Simulation summary

formula	system	functional	remark	result
regular O atom (as a self-trapping site) near the interface of amorphous HfO2 on amorphous InGaZn4O7	at a depth of 3.7 Å in amorphous HfO2 from interface 1, 2-fold coordinated by Hf	TASK	one site in one model; the glass itself may hold the carrier; the same calculation in HSE06 missed its lab check	thermodynamic transition level ε(+2/0) relative to the valence band maximum of amorphous InGaZn4O7 0.06 eV
C on O's site with added H near the interface of amorphous Al2O3 on amorphous InGaZn4O7	0.3 Å into the amorphous Al2O3 from interface 1	HSE06	one site in one model; a metastable level; the passivant doesn't stay bonded at the defect; includes a wider rearrangement of the stack; this method missed its lab check	thermodynamic transition level ε(+5/+4) relative to the valence band maximum of amorphous InGaZn4O7 2.44 eV